Computed values

Task: estimate the DFT-r2SCAN result for RuTiAl (space group I4mm) (+4.5% shear strain between [110] and [001]).
Answer: mean distance to the nearest neighbour 2.554 Å, shortest distance from Ru to its first shell of neighbours 2.550 Å and longest distance from Ru to its first shell of neighbours 2.671 Å

Task: estimate the DFT-HSE06 result for Li4RaSb2 (space group R-3m) (+1% biaxial strain in the (0001) plane, other dimensions held).
Answer: mean distance to the nearest neighbour 2.940 Å, shortest distance from Sb to its first shell of neighbours 2.810 Å and longest distance from Sb to its first shell of neighbours 3.060 Å

Task: estimate the DFT-r2SCAN result for tetragonal Ba2CaSbBr2Cl (space group P4/mmm) (constrained to the Sr2CaSbBr2Cl lattice).
Answer: mean distance to the nearest neighbour 3.121 Å and mean distance from the Ba site to its 6 nearest neighbours 3.141 Å

Q: What does DFT-r2SCAN give for rhombohedral NaSr2CsCl6 (space group R3) (constrained to the NaSr2TlCl6 lattice)?
A: The mean distance to the nearest neighbour is 2.887 Å and the mean distance from the Cs site to its 6 nearest neighbours is 3.531 Å.